Computed values

At the r2SCAN+rVV10 level, Si5 Ti1 W3 (Cm) (remark: doubtful: it includes the strain energy of another functional's geometry) shows a ΔH_f of -0.28 eV per atom.
According to DFT (PBE), Ca1 O6 Pb1 Zr2 (Pmm2) has a ΔH_f of -2.86 eV per atom.
According to DFT (PBEsol), InGaSe3 (P63/mmc) has a ΔH_f of -0.37 eV per atom.
At the PET-OMAD-S (machine-learned potential) level, Sc7YN8 (Cmmm) shows a ΔH_f of -2.05 eV per atom.
At the DFT (PBE) level, Ge4 La2 Si1 V3 (Ibam) shows a ΔH_f of -0.41 eV per atom.
At the TPSS level, ScAl3O6 (Cm) (remark: doubtful: it includes the strain energy of another functional's geometry) shows a ΔH_f of -3.14 eV per atom.
Experiment gives Cu2ZnSnSe4 (I-4) a formation enthalpy of -391.91 kJ/mol (298 K, calorimetry from elements). At the RPBE+D3 level, kesterite-type Cu2ZnSnSe4 shows a ΔH_f of -0.39 eV per atom.
According to TPSS, Co2 Pd2 Pt1 Si5 (P4mm) (remark: doubtful: it includes the strain energy of another functional's geometry) has a ΔH_f of -0.34 eV per atom.
According to DFT (PBE), Fe6 Ge6 Sm1 (Cmcm) has a ΔH_f of -0.26 eV per atom.
According to DFT-LDA, Hf3 O8 Sn1 (Pmm2) (remark: doubtful: it includes the strain energy of another functional's geometry) has a ΔH_f of -3.34 eV per atom.
According to DFT (PBEsol), As1 I1 Pb1 Zn1 (Pmm2) has a ΔH_f of -0.14 eV per atom.
At the PBE+D3 level, In1 S1 Sb1 Te2 (R3m) (remark: doubtful: it includes the strain energy of another functional's geometry) shows a ΔH_f of -0.28 eV per atom.
At the DFT (PBE) level, Nb1 Si4 Ti2 V1 (Pmmm) shows a ΔH_f of -0.41 eV per atom.
According to DFT-LDA, Na2 O3 S3 Sb2 (R3) (remark: doubtful: it includes the strain energy of another functional's geometry) has a ΔH_f of -1.01 eV per atom.
At the optB88-vdW level, Hf3 N6 Ta1 Ti2 (C2/m) shows a ΔH_f of -1.94 eV per atom.
According to PET-OMat-S (machine-learned potential), Hf1 S4 V1 (Pc) has a ΔH_f of -0.99 eV per atom.
At the PBE+U level, Mn2 Mo1 O9 Sr3 (P63/mmc) shows a ΔH_f of -2.55 eV per atom.
At the DFT (PBE) level, Al1 In1 Se3 (R3c) shows a ΔH_f of -0.60 eV per atom.
According to PET-OMat-S (machine-learned potential), ordered Ta0.5Nb0.5C (R-3m) has a ΔH_f of -0.59 eV per atom.
According to DFT (PBEsol), C3 Ge3 Nb2 Si4 (P3m1) has a ΔH_f of 0.20 eV per atom.
At the SCAN level, Ruddlesden–Popper Ba3Zr2O7 (remark: doubtful: it includes the strain energy of another functional's geometry) shows a ΔH_f of -3.53 eV per atom.
At the MACE-MPA-0 (machine-learned potential) level, ordered RuGe0.25Si0.75 (R3) shows a ΔH_f of -0.56 eV per atom.
According to SevenNet-l3i5 (machine-learned potential), Ag3 Co3 Sn2 (R3m) has a ΔH_f of 0.17 eV per atom.
At the PET-OMAD-S (machine-learned potential) level, Pb2YInTe5 (P21) shows a ΔH_f of -0.61 eV per atom.
At the PET-MAD-S 1.6 (machine-learned potential) level, Br3 Cs1 Pb1 (Amm2) shows a ΔH_f of -1.62 eV per atom.
At the DFT (PBE) level, Co2 Mn1 Ru1 Sn2 (P-3m1) shows a ΔH_f of -0.04 eV per atom.
According to PET-OMAD-S (machine-learned potential), Ag2 K1 S4 Ta1 (I-42m) (remark: doubtful: it relaxed to a cell whose proportions differ from the given one's by over 8%) has a ΔH_f of -0.70 eV per atom.
At the DFT (PBEsol) level, C1 Pb1 Si1 Sn1 (P3m1) (remark: doubtful: it includes the strain energy of another functional's geometry) shows a ΔH_f of 0.47 eV per atom.
At the DFT (PBEsol) level, Ge3SnTi2O9 (P4/mmm) shows a ΔH_f of -1.73 eV per atom.
According to PET-OMAD-S (machine-learned potential), ordered In0.75Al0.25Sb (Cm) (Cm-ordered, unlike-pair fraction 33%) has a ΔH_f of -0.08 eV per atom.
At the MS2 level, N2 Nb1 Zr1 (P-6m2) (remark: doubtful: it includes the strain energy of another functional's geometry) shows a ΔH_f of -1.34 eV per atom.
At the PET-OMat-S (machine-learned potential) level, Fe1 Ni1 Si1 V1 (I-4m2) shows a ΔH_f of -0.37 eV per atom.